First-principles data

The reaction O-H* + SiMe3(NMe2) → O-SiMe3* + HNMe2 (SiMe3(NMe2) = (dimethylamino)trimethylsilane) on amorphous InGaZnO4 with 6.9×10¹⁴ OH/cm² (in-plane cell area 1.16 nm²) was studied in rev-vdW-DF2//r²SCAN+rVV10 (remark: not checked against measurements; one patch of a glass that a learned potential made; the slab has a lower form), where its reaction energy (from the separated reactants to the adsorbed products) equals -1.30 eV, its reaction energy (from the separated reactants to the separated products) equals -0.82 eV and its desorption energy of the gaseous product equals 0.48 eV.
Within r²SCAN-D4/SMD//B3LYP-D4, the reaction of Si(SiH3)2(OH)-SiH3 with H2O2/HF in water (Si-Si bond oxidation, silicon cluster model) (3 more explicit waters, c(etchant) = 1 mol/L, etchant preassembled, oxidation in one step) (remark: this method missed its lab check; the change with temperature is unreliable) is found to have a log10 of the Eyring rate per bond in s⁻¹ (80 °C, 1 mol/L of preassociated etchant) of 2.2.